According to r²SCAN, an O atom (bonded to 1 In and 3 Zn; 3.84 Å from the defect) (the lower in coupling of 2 such) at an O vacancy (charge +2; the missing O was bonded to 4 Zn; nearest metals Zn at 2.2 Å, Zn at 2.4 Å, Zn at 2.5 Å, Zn at 2.8 Å and Zn at 3.5 Å) in In-Zn-O in the amorphous phase (In:Zn at. ratio 1:3) (remark: such values missed their lab check; a learned potential made the glass) has a ¹⁷O quadrupole coupling constant (C_Q) of -2.48 MHz and a quadrupolar asymmetry of 0.65.
According to r2SCAN+rVV10, bare m-ZrO₂(1̄11) with adsorbed SiF₂ (coverage 0.75 per nm², intact) (remark: electrons probably enter the slab's conduction band, so it's sensitive to the cell and method; a bond of the surface opens) has a sum of the net atomic Bader charges over the adsorbate of 1.60 e and a ΔE_vac on adsorption of 0.37 eV.
According to PBEsol, substitutional Co on the Rh site at the Σ3 (112)[11̄0] symmetric tilt grain boundary of CsCl-type RhAl (one solute atom per 0.87 nm²) (remark: not checked against measurements) has a free-surface minus interface segregation energy per solute atom (Rice-Wang, negative = embrittling), with the solute at its as-cleaved surface site of 0.22 eV.
According to r2SCAN+rVV10, monoclinic (P21/c) HfO2 with La on 6.25% of the cation sites and P on 6.25% of the cation sites (stress-free, one quasi-random Hf28La2P2O64 cell) (remark: not checked against measurements) has a shortest pseudocubic lattice parameter of 5.165 Å, a median of the three pseudocubic lattice parameters of 5.165 Å and a length of the longest pseudocubic cell edge of 5.358 Å.
At the DD-RSH-CAM level, Bi_Mg in ordered Mg₀.₅Zn₀.₅O (Pmc2₁, #26) (an ordered alloy) (remark: this charge state isn't settled) shows a minimum Bi–O interatomic distance in charge state +3 of 1.96 Å, a distance of the Bi atom from the lattice site, charge +3 of 0.11 Å, a minimum Bi–O interatomic distance in charge state +2 of 2.07 Å and a distance of the Bi atom from the lattice site, charge +2 of 0.04 Å.
At the rev-vdW-DF2 level, the reaction Hf(N(CH3)2)2(NH2)(Cp)* → Hf(N(CH3)2)2(Cp)* + NH2* on Hf/N-terminated HfN(100) (remark: this method puts whole depositions too far uphill) shows a reaction energy at infinite separation of the adsorbed species of 0.23 eV.
At the r2SCAN+rVV10 level, polar orthorhombic Hf₀.₅Zr₀.₅O₂ (space group Pca2_1) with 6.25% of the cations replaced by Ba and 12.5% by Nb (stress-free, one quasi-random Hf13Zr13Nb4Ba2O64 cell, single domain, axis 1 the long one and 3 along the polarization as counted from fluorite) (remark: not checked against measurements) shows a d33 of -1.5 pm/V, a d31 of -5.2 pm/V, a d32 of -4.4 pm/V, a d15 of -4.3 pm/V, a d24 of 7.6 pm/V and a clamped-film piezoelectric coefficient d33,f along c of -4.53 pm/V.
According to PBEsol, the band of the Hf-O stretch of O bonded to Hf and Mo (mixed with the skeletal bend at Mo bonded to five O; the lower in wavenumber of 2 such; 3 modes per cell) at the reacting site after the step O-MoO2Cl* + H2O → O-MoO2(OH)* + HCl (earlier: MoO2Cl2 binds at O-H and loses Cl as HCl) on hydroxylated monoclinic HfO₂(1̄11) slab carrying 2.3 bridging and 2.3 terminal OH groups per square nanometer (1.3 nm² cell) (remark: such values missed their lab check in r2SCAN+rVV10; the product may have lower forms; less sure, as it couples to atoms that were held) has an intensity-weighted band centre (harmonic) of 363 cm-1.
At the LAK on r2SCAN geometries level, an O atom (bonded to 3 In; to 2 In and 2 Zn without the defect; 2.24 Å from the defect) at interstitial H (charge +1; as a hydroxyl; nearest metals In at 2.5 Å, In at 2.5 Å, In at 2.6 Å, In at 2.7 Å and In at 3.5 Å) in In-Zn-O in the amorphous phase (In:Zn at. ratio 1:2) (remark: such values missed their lab check; a learned potential made the glass; includes a lasting rearrangement of the glass) shows a ¹⁷O quadrupole coupling constant (C_Q) of 4.77 MHz.
At the r²SCAN level, an O atom (neighbours Ga at 1.78 Å (which has 4 O), In at 2.14 Å (4 O), In at 2.16 Å (6 O); 2.72 Å from the defect) at an O vacancy holding one H (charge -1; as H on metal; the missing O was bonded to 3 Ga; nearest metals Ga at 1.6 Å, In at 2.2 Å, Ga at 2.3 Å, Ga at 2.9 Å and Ga at 3.4 Å) in In-Ga-O in the amorphous phase (In:Ga at. ratio 1:2) (remark: such values missed their lab check; a learned potential made the glass; metals trap two of the electrons, and in HSE06 such forms are almost never as stable as charge +1) shows a ¹⁷O quadrupole coupling constant (C_Q) of 4.31 MHz and a quadrupolar asymmetry of 0.83.
According to r²SCAN, a Ga atom (neighbours O at 1.86, 1.87 and 1.89 Å; nearest metal Zn at 2.90 Å; 1.8 Å from the defect) with the most spin in its sphere at an O vacancy holding one H (charge 0; as H on metal; the missing O was bonded to 1 Ga and 2 Zn; nearest metals Zn at 1.7 Å, Ga at 1.8 Å, Zn at 2.1 Å, Zn at 3.1 Å and Zn at 3.2 Å) in amorphous indium gallium zinc oxide with an atomic ratio of In:Ga:Zn = 1:1:4 (remark: not checked against measurements; a learned potential made the glass; it may ionize in a larger cell; this method's Ga and In couplings were 30 to 70% too small in two measured radicals; the isotropic part lacks core polarization; this form is never the stable one in HSE06) has a ⁶⁹Ga isotropic hyperfine coupling constant of 2702 MHz, a smallest-magnitude principal component of the ⁶⁹Ga HFC tensor of 2630 MHz, a principal value of A(⁶⁹Ga) with the second-largest magnitude of 2632 MHz and a principal value of A(⁶⁹Ga) with the largest magnitude of 2843 MHz.
At the r²SCAN level, a Zn atom (bonded to 4 O; to 5 O without the defect; 2.70 Å from the defect) at an O vacancy (charge 0; the missing O was bonded to 1 In and 2 Zn; nearest metals In at 1.3 Å, Zn at 1.7 Å, Zn at 2.7 Å, Zn at 2.8 Å and Zn at 3.2 Å) in amorphous In-Ga-Zn oxide (In:Ga:Zn = 5:1:6) (remark: such values missed their lab check; a learned potential made the glass; includes a lasting rearrangement of the glass; the sign means little, as η is near 1) shows a zinc-67 quadrupolar coupling C_Q of -21.2 MHz and a quadrupolar asymmetry of 0.94.